Simulation summary

compound & case & method & remark & activation energy from the adsorbed state [eV] & energy of the transition state above the separated reactants [eV] & reverse reaction barrier relative to the adsorbed product state [eV] \\
\hline
amorphous InGaZnO$_4$ with 6.9 OH groups per square nanometer & reaction O-WF5* + H2O → O-WF4(OH)* + HF (co-reactant's ligand exchange; following O-H* + WF6 → O-WF5* + HF; the grafted W is bonded to one O and one OH of the surface), 1.16 nm² simulation cell & rev-vdW-DF2//r2SCAN+rVV10 & r2SCAN+rVV10 missed its lab check on barriers; one patch of a glass that a learned potential made & 1.03 & 0.20 & 0.60 \\